DFT results

monoclinic In3Ga3AsP4Sb (#6) was studied in DFT (LDA) (remark: doubtful: it includes the strain energy of another functional's geometry), where its alloy formation enthalpy from the Pm parent compounds In3Ga3As5Sb and In3Ga3P5Sb equals 2.707 meV atom⁻¹.